At the RPBE on rescaled PBEsol geometries level, cobalt as a solute on the (111) face of Cu (space group Fm$\bar{3}$m) (unreconstructed, with the B step (close-packed, with a triangular microfacet), on the vicinal (332) surface with terraces 11.7 Å wide, one Co per 7.6 Å of step, with Co in place of a step-edge Cu atom) shows a Co magnetic moment of 1.8 Bohr magnetons.